HISS+SOC predicts that Cd2Zn2Se3Te (11-20) (R3m, rhombohedral) (8.4 Å thin film) has a theoretical min. direct gap of 2.470 eV.
r2SCAN predicts that the cesium sodium scandium hydride Cs2NaScH6 (Fm-3m, cubic) has a theoretical min. direct gap of 3.334 eV.
HISS+SOC predicts that the (11-20) surface of Ga3Al2P3Sb2 (R3m) (6.1 Å film) has a theoretical min. direct gap of 0.981 eV.
PBEsol predicts that the (100) surface of Fr2HgF2Cl2 (I4/mmm) (7.4 Å film) has a theoretical min. direct gap of 2.495 eV.
HSE06+D3(BJ) gives a freestanding sheet of platinum nickel sulfide PtNiS4 (P2/m, monoclinic) (N = 2 layers) a theoretical min. direct gap of 1.023 eV.
HLE16 gives the (110) surface of gallium tin telluride Ga2SnTe (I-42d, tetragonal) (8.7 Å thin film) a theoretical min. direct gap of 1.094 eV.
rVV10 gives a freestanding sheet of HfSn2S2Se4 (C2/m, monoclinic) (1-layer slab) a theoretical min. direct gap of 0.624 eV.
HSEsol gives the (001) surface of gold indium telluride AuInTe2 (I-42m, tetragonal) (6.9 Å thin film) a theoretical min. direct gap of 2.408 eV.
HISS predicts that the (010) surface of Ag2HgSiSeTe3 (Cm) (4.4 Å film) has a theoretical min. direct gap of 2.679 eV.
HSEsol predicts that the (010) surface of cesium thallium chloride Cs2Tl3Cl5 (C2/m, monoclinic) (9.1 Å thin film) has a theoretical min. direct gap of 4.518 eV.
HSE06 gives Ga5PSb4 (100) (Imm2, orthorhombic) (4.2 Å thin film) a theoretical min. direct gap of 1.963 eV.
HSEsol gives GeSiO4 (Cmmm, orthorhombic) a theoretical min. direct gap of 5.315 eV.